* beta-Ga2O3 in C2/m, C on O's site next to a vacancy of O, charge +1, spin 1/2, on the O site with 3 Ga at a mean 1.91 Å and the O site with 4 Ga at a mean 2.01 Å, about Cs symmetry, nucleus: Ga with 4 O at 1.79 to 2.04 Å, part of the defect, 4.96 Å from the atom with the most spin: DFT-HSE06 (remark: this charge is never the stable one; the isotropic part lacks core polarization) ⁶⁹Ga principal hyperfine coupling constant (smallest in magnitude) -0.05 MHz, ⁶⁹Ga principal hyperfine coupling constant (second largest in magnitude) -0.07 MHz, principal value of A(⁶⁹Ga) with the greatest magnitude 0.36 MHz